Computed values

When Al,Si-codoped polar orthorhombic (Pca2_1) ZrO2 with Al on 12.5% and Si on 6.25% of the cation sites and compensating vacancies on 3.12% of the O sites (zero stress, one Zr26Al4Si2O62 special quasirandom structure (SQS)) is calculated with HSE06 on r2SCAN+rVV10 geometries (remark: not checked against measurements; the polar phase is strongly distorted), the calculated band gap (counting any defect levels) is 5.0 eV.

We ran PBEsol on r2SCAN+rVV10 geometries on a free-standing (101) slab of polar orthorhombic (Pca21) ZrO2 with 8 cation layers (polar axis c, in-plane lattice relaxed, with areas as cut, with 1 × (OH⁻ added on the positive face and H⁺ added on the negative face) per 37 Å² cell) (remark: not checked against measurements) and found that its E_surf (mean of both faces, relative to the crystal and free H2O at 0 K) is 1.1 J/m^2, its excess energy over the bulk monoclinic (P21/c) polymorph and free H2O molecules at 0 K is 356.4 meV per cation and its energy of the uncleaved crystal above the bulk monoclinic phase (space group P21/c) is 52.3 meV per cation.